Task: estimate the DFT (LDA) result for Sc₆Sn₂C (space group Fm3̄m) (in the unit cell of Sc₆Sn₂O).
Answer: density of states within about 0.2 eV of the Fermi energy 0.934 states/eV per atom

Task: estimate the DFT-r2SCAN result for CoNiCu (space group P4mm).
Answer: density of states within about 0.2 eV of the Fermi energy 0.850 states/eV per atom, spin polarization near the Fermi level -66.38 % and max. atomic spin moment m_s 1.961 μ_B

Q: What does HSE03 give for WTi₄ (space group C2/m)?
A: The density of states within about 0.2 eV of the Fermi energy is 1.044 states/eV per atom, the shear modulus (VRH average) is 58.00 GPa, the E_Hill is 153.1 GPa, the isotropic Poisson ratio (VRH) is 0.320, the longitudinal sound speed in the polycrystalline material is 5.427 km/s and the shear sound speed (polycrystalline) is 2.794 km/s.

Task: estimate the DFT (LDA) result for PbSiGe₆ (space group I4̄) ((001) in-plane biaxial strain of +3%).
Answer: density of states within about 0.2 eV of the Fermi energy 0.027 states/eV per atom, strain energy 15.03 meV/atom and mean biaxial stress (tension positive) 3.262 GPa

Task: estimate the DFT-r2SCAN result for WNbGe₂Si₂ (space group Cm).
Answer: density of states within about 0.2 eV of the Fermi energy 0.255 states/eV per atom, Drude ħω_p (rms average over x, y and z) 4.188 eV and direction-averaged ρλ 18.19 10⁻¹⁶ Ω m²

Q: What does WC give for RhPt₂Sn (space group P4/mmm)?
A: The density of states within about 0.2 eV of the Fermi energy is 0.637 states/eV per atom and the ⟨v_F⟩ is 3.008 10⁵ m/s.

Q: What does DFT-PBEsol give for CdHgSe₂ (space group P4/mmm)?
A: The density of states within about 0.2 eV of the Fermi energy is 0.335 states/eV per atom and the ⟨v_F⟩ is 6.215 10⁵ m/s.

Task: estimate the MS2 result for RbLiCdF6 (space group P312).
Answer: density of states within about 0.2 eV of the Fermi energy 1.070 states/eV per atom

Q: What does DFT-r2SCAN give for Nb₄AlGeC₂ (space group P6̄m2)?
A: The density of states within about 0.2 eV of the Fermi energy is 0.350 states/eV per atom.

Task: estimate the LAK result for GePb₃ (space group I4̄2d).
Answer: density of states within about 0.2 eV of the Fermi energy 0.245 states/eV per atom

Q: What does HSEsol+SOC give for HfTaNbC₃ (space group P3m1) ((112̄0) in-plane biaxial strain of +2.4%)?
A: The density of states within about 0.2 eV of the Fermi energy is 0.237 states/eV per atom.

Q: What does DFT-r2SCAN give for Pd₃Se₂ (space group R32) (under 10 GPa pressure)?
A: The density of states within about 0.2 eV of the Fermi energy is 0.331 states/eV per atom.

Q: What does DFT-HSE06 give for BaPdSnSi2 (space group I4mm) (+1.5% shear strain between [001] and [110])?
A: The density of states within about 0.2 eV of the Fermi energy is 0.308 states/eV per atom, the strain energy is 0.756 meV/atom and the τ is 0.712 GPa.

Task: estimate the DFT (LDA) result for MgTa₂Sn (space group P4/mmm) (in the unit cell of MgZr₂Sn).
Answer: density of states within about 0.2 eV of the Fermi energy 0.542 states/eV per atom and ⟨v_F⟩ 4.086 10⁵ m/s

Q: What does DFT-PBEsol give for SrMgGa₄ (space group P6̄m2)?
A: The density of states within about 0.2 eV of the Fermi energy is 0.270 states/eV per atom, the Drude ħω_p (rms average over x, y and z) is 4.249 eV, the basal-plane Drude plasma energy ħω_p is 4.690 eV, the free-carrier plasma energy in the c direction is 3.188 eV, the direction-averaged ρλ is 20.90 10⁻¹⁶ Ω m² and the basal-plane ρλ is 17.54 10⁻¹⁶ Ω m².

Task: estimate the LAK result for Sc₂HfCu (space group P4/mmm) (+1% [001] uniaxial strain).
Answer: density of states within about 0.2 eV of the Fermi energy 0.988 states/eV per atom and ⟨v_F⟩ 2.908 10⁵ m/s

Task: estimate the HISS result for Ga₃Al₂N₃P₂ (space group R3m) (in the unit cell of Ga₃Al₂N₃As₂).
Answer: density of states within about 0.2 eV of the Fermi energy 0.019 states/eV per atom

Task: estimate the DFT-r2SCAN result for V₈Pd (space group I4/mmm) (under 4.5 GPa pressure).
Answer: density of states within about 0.2 eV of the Fermi energy 0.980 states/eV per atom

Task: estimate the DFT-r2SCAN result for Nb₅VMo₂ (space group C2) (-1.5% [100] uniaxial strain).
Answer: density of states within about 0.2 eV of the Fermi energy 0.971 states/eV per atom, strain energy 0.443 meV/atom and uniaxial stress σ (positive in tension) -1.118 GPa

Q: What does DFT-HSE06 give for BaSrNb₂O₆ (space group Fm3̄m) (under 10 GPa pressure)?
A: The density of states within about 0.2 eV of the Fermi energy is 0.193 states/eV per atom.

Task: estimate the DFT-PBEsol result for Al₂SbAs (space group P4/mmm).
Answer: density of states within about 0.2 eV of the Fermi energy 0.517 states/eV per atom and ⟨v_F⟩ 6.294 10⁵ m/s

Q: What does OFR2 give for TiNbMo₂ (space group Pm)?
A: The density of states within about 0.2 eV of the Fermi energy is 1.033 states/eV per atom and the ⟨v_F⟩ is 3.993 10⁵ m/s.

Q: What does r²SCAN+SOC give for AlCo₂Ni (space group P4/mmm)?
A: The density of states within about 0.2 eV of the Fermi energy is 0.656 states/eV per atom, the max. atomic spin moment m_s is 1.653 μ_B and the magnitude of the largest atomic orbital magnetic moment is 0.067 μ_B.

Task: estimate the DFT-PBEsol result for Zr₃MoAu₂ (space group P4/mmm) (in the unit cell of Zr₃MoRh₂).
Answer: density of states within about 0.2 eV of the Fermi energy 0.874 states/eV per atom, Drude ħω_p (rms average over x, y and z) 4.578 eV, basal-plane Drude plasma energy ħω_p 4.742 eV, free-carrier plasma energy in the c direction 4.229 eV, direction-averaged ρλ 10.42 10⁻¹⁶ Ω m² and basal-plane ρλ 9.716 10⁻¹⁶ Ω m²

Task: estimate the DFT-PBEsol result for TiNbCu2 (space group P4/mmm).
Answer: density of states within about 0.2 eV of the Fermi energy 0.888 states/eV per atom, ⟨v_F⟩ 4.345 10⁵ m/s, shear modulus (VRH average) 54.89 GPa, E_Hill 147.8 GPa, elastic constant C11 195.2 GPa and elastic constant C12 142.6 GPa

Q: What does r²SCAN+rVV10 give for Cu₂NiSiSe₂Te₂ (space group C2)?
A: The density of states within about 0.2 eV of the Fermi energy is 0.704 states/eV per atom.

Q: What does DFT-PBEsol give for ZrPd₂Sn (space group P6₃/mmc)?
A: The density of states within about 0.2 eV of the Fermi energy is 0.623 states/eV per atom, the shear modulus (VRH average) is 54.26 GPa, the E_Hill is 146.1 GPa, the elastic constant C11 is 245.9 GPa, the elastic constant C12 is 139.1 GPa and the elastic constant C13 is 103.3 GPa.

Task: estimate the DFT-PBEsol result for Y₂PdAg (space group P4/mmm) (+2% equibiaxial strain in (110), other strain components zero).
Answer: density of states within about 0.2 eV of the Fermi energy 0.788 states/eV per atom and mean biaxial stress (tension positive) 3.389 GPa

Task: estimate the DFT-r2SCAN result for HfRuNiZn (space group Pmmm).
Answer: density of states within about 0.2 eV of the Fermi energy 0.207 states/eV per atom, ⟨v_F⟩ 4.392 10⁵ m/s, Drude ħω_p (rms average over x, y and z) 3.081 eV and direction-averaged ρλ 29.09 10⁻¹⁶ Ω m²

Q: What does DFT-r2SCAN give for CoTe₅ (space group P2/m) (remark: doubtful)?
A: The density of states within about 0.2 eV of the Fermi energy is 0.467 states/eV per atom.

Q: What does WC give for Heusler LuPd₂Sn (shear strain of +0.75% between the [001] and [110] directions)?
A: The density of states within about 0.2 eV of the Fermi energy is 0.444 states/eV per atom and the ⟨v_F⟩ is 5.734 10⁵ m/s.

Q: What does revTPSS give for W₃NbC₄ (space group P6̄m2)?
A: The density of states within about 0.2 eV of the Fermi energy is 0.316 states/eV per atom.